Task: estimate the GGA-PBEsol result for tetragonal Mg4 Pb1 Se1 Te4 (space group I4/mmm).
Answer: harmonic mean of the directional hole effective masses 0.307 m0, isotropic shear modulus μ (Hill approximation) 30.88 GPa, E_Hill 76.93 GPa, elastic stiffness c11 90.20 GPa and elastic stiffness c12 38.40 GPa

Task: estimate the HSE result for orthorhombic Cu1 Ge3 La3 (space group Imm2) (-3% biaxial strain in the (001) plane).
Answer: average volume per atom 24.0 A^3/atom

Q: What does r²SCAN give for tetragonal S5 Sn4 (space group I4/m) (+1.2% biaxial strain in the (110) plane)?
A: The lowest zone-centre optic mode frequency (negative when imaginary) is 38.61 cm^-1.

Q: What does HSE give for rhombohedral Al1 Co2 La1 (space group R-3m)?
A: The average volume per atom is 20.9 A^3/atom.